At the r²SCAN+rVV10 with HSE06 band edges level, the orthorhombic PbCl2(001)/paraelectric BaAl2O4(0001) heterojunction (remark: this method missed its lab check) shows a conduction band lineup (PbCl2 measured from BaAl2O4) of -1.49 eV.
At the r²SCAN+rVV10 with HSE06 band edges level, Pnnm InS(010) on Cmcm TlI(010) (remark: this method missed its lab check) shows a conduction band lineup (InS measured from TlI) of -0.66 eV.
According to r²SCAN+rVV10 with HSE06 band edges, the rhombohedral TlBiS2(01-12)/tetragonal Pb2ZrTiO6(110) [perovskite (100)] heterojunction (remark: this method missed its lab check) has a conduction band lineup (TlBiS2 measured from Pb2ZrTiO6) of -1.49 eV.
According to r²SCAN+rVV10 with HSE06 band edges, the tetragonal BiOF(001)/pyrochlore Ca2Ta2O7(100) heterojunction (remark: this method missed its lab check) has a conduction band lineup (BiOF measured from Ca2Ta2O7) of -1.10 eV.
At the r²SCAN+rVV10 with HSE06 band edges level, the orthorhombic BiF3(100)/rhombohedral KPrO2(0001) heterojunction (remark: 4f levels left out; this method missed its lab check) shows a conduction band lineup (BiF3 measured from KPrO2) of -2.35 eV.
At the r²SCAN+rVV10 with HSE06 band edges level, the cubic CsPbF3(110)/hexagonal CdS(11-20) heterojunction (remark: this method missed its lab check) shows a conduction band lineup (CsPbF3 measured from CdS) of 0.73 eV.
According to r²SCAN+rVV10 with HSE06 band edges, the monoclinic XeF4(10-2)/monoclinic BiScO3(010) heterojunction (remark: this method missed its lab check) has a conduction band lineup (XeF4 measured from BiScO3) of -0.12 eV.
According to HSE06, the cubic CuBr(110)/tetragonal CuInS2(110) heterojunction (remark: this method missed its lab check) has a conduction band lineup (CuBr measured from CuInS2) of 0.43 eV.
According to r²SCAN+rVV10 with HSE06 band edges, the sillenite Bi12GeO20(100)/cubic Rb2PbCl6(100) heterojunction (remark: this method missed its lab check) has a conduction band lineup (Bi12GeO20 measured from Rb2PbCl6) of 1.96 eV.
According to r²SCAN+rVV10 with HSE06 band edges, I-42d AgAlTe2(110) on Pnnm Bi2O2S(021) (remark: this method missed its lab check) has a conduction band lineup (AgAlTe2 measured from Bi2O2S) of 1.70 eV.
According to r²SCAN+rVV10 with HSE06 band edges, the cubic K2SnCl6(100)/cubic PbSe(100) heterojunction (remark: this method missed its lab check) has a conduction band lineup (K2SnCl6 measured from PbSe) of 0.84 eV.
At the r²SCAN+rVV10 with HSE06 band edges level, the monoclinic Bi2Se3O10(110)/rhombohedral YOF(01-12) heterojunction (remark: this method missed its lab check) shows a conduction band lineup (Bi2Se3O10 measured from YOF) of -1.79 eV.
According to r²SCAN+rVV10 with HSE06 band edges, the trigonal BiPO4(0001)/hexagonal BN(0001) heterojunction (remark: this method missed its lab check) has a conduction band lineup (BiPO4 measured from BN) of -1.91 eV.
At the r²SCAN+rVV10 with HSE06 band edges level, the rhombohedral Bi2Te2S(0001)/rhombohedral MgAl2Se4(0001) heterojunction (remark: this method missed its lab check) shows a conduction band lineup (Bi2Te2S measured from MgAl2Se4) of -1.83 eV.
At the r²SCAN+rVV10 with HSE06 band edges level, the SiO2(110) [I-42d]/rhombohedral GeSb2Te4(0001) heterojunction (remark: this method missed its lab check) shows a conduction band lineup (SiO2 measured from GeSb2Te4) of 3.51 eV.
According to r²SCAN+rVV10 with HSE06 band edges, the tetragonal Pb2ZrTiO6(100) [perovskite (110)]/tetragonal CuGaSe2(110) heterojunction (remark: this method missed its lab check) has a conduction band lineup (Pb2ZrTiO6 measured from CuGaSe2) of -0.30 eV.
At the r²SCAN+rVV10 with HSE06 band edges level, the cubic Cu3VS4(100)/orthorhombic Bi2SiO5(100) heterojunction (remark: this method missed its lab check) shows a conduction band lineup (Cu3VS4 measured from Bi2SiO5) of 0.16 eV.
According to r²SCAN+rVV10 with HSE06 band edges, the orthorhombic Zn2SnO4(001) [spinel (100)]/tetragonal Bi2O2Se(101) heterojunction has a conduction band lineup (Zn2SnO4 measured from Bi2O2Se) of 0.75 eV.
At the r²SCAN+rVV10 with HSE06 band edges level, the monoclinic ScAl3N4(010) [wurtzite (11-20)]/tetragonal Bi2O2Te(112) heterojunction shows a conduction band lineup (ScAl3N4 measured from Bi2O2Te) of 3.29 eV.
At the r²SCAN+rVV10 with HSE06 band edges level, Fm-3m PbSe(110) on Pnma YScO3(100) (remark: this method missed its lab check) shows a conduction band lineup (PbSe measured from YScO3) of -3.44 eV.
At the r²SCAN+rVV10 with HSE06 band edges level, the tetragonal HfO2(001)/tetragonal BiOI(001) heterojunction (remark: this method missed its lab check) shows a conduction band lineup (HfO2 measured from BiOI) of 2.37 eV.
According to r²SCAN+rVV10 with HSE06 band edges, the tetragonal SnF4(001)/orthorhombic PbBi2S4(001) heterojunction (remark: this method missed its lab check) has a conduction band lineup (SnF4 measured from PbBi2S4) of -0.76 eV.
At the r²SCAN+rVV10 with HSE06 band edges level, the tetragonal Pb2ZrTiO6(110) [perovskite (100)]/double perovskite Ca3WO6(001) heterojunction (remark: this method missed its lab check) shows a conduction band lineup (Pb2ZrTiO6 measured from Ca3WO6) of -0.23 eV.
At the r²SCAN+rVV10 with HSE06 band edges level, the tetragonal BiOF(001)/monoclinic HfZrO4(001) [ferroelectric hafnia (100)] heterojunction (remark: this method missed its lab check) shows a conduction band lineup (BiOF measured from HfZrO4) of -1.92 eV.
At the r²SCAN+rVV10 with HSE06 band edges level, the cubic InP(100)/cubic PbS(100) heterojunction (remark: this method missed its lab check) shows a conduction band lineup (InP measured from PbS) of 0.83 eV.
At the r²SCAN+rVV10 with HSE06 band edges level, the orthorhombic Bi2O2S(110)/rhombohedral Ba3Nb2O8(01-12) heterojunction (remark: this method missed its lab check) shows a conduction band lineup (Bi2O2S measured from Ba3Nb2O8) of -2.72 eV.
At the r²SCAN+rVV10 with HSE06 band edges level, the orthorhombic Bi2SiO5(110)/cubic Cu3NbS4(110) heterojunction (remark: this method missed its lab check) shows a conduction band lineup (Bi2SiO5 measured from Cu3NbS4) of -0.03 eV.
According to r²SCAN+rVV10 with HSE06 band edges, the cubic Bi4Si3O12(100)/tetragonal SnO(001) heterojunction (remark: this method missed its lab check) has a conduction band lineup (Bi4Si3O12 measured from SnO) of 1.52 eV.
At the r²SCAN+rVV10 with HSE06 band edges level, the cubic Bi4Si3O12(110)/rhombohedral IrF3(10-14) heterojunction (remark: this method missed its lab check) shows a conduction band lineup (Bi4Si3O12 measured from IrF3) of 0.27 eV.
At the r²SCAN+rVV10 with HSE06 band edges level, R-3m Bi2Te2Se(0001) on P63/mmc BN(0001) (remark: this method missed its lab check) shows a conduction band lineup (Bi2Te2Se measured from BN) of -3.93 eV.
According to r²SCAN+rVV10 with HSE06 band edges, the trigonal BiPO4(0001)/trigonal La2O2Se(0001) heterojunction has a conduction band lineup (BiPO4 measured from La2O2Se) of -1.44 eV.
According to r²SCAN+rVV10 with HSE06 band edges, the tetragonal BiOF(001)/cubic CuBr(100) heterojunction (remark: this method missed its lab check) has a conduction band lineup (BiOF measured from CuBr) of -0.17 eV.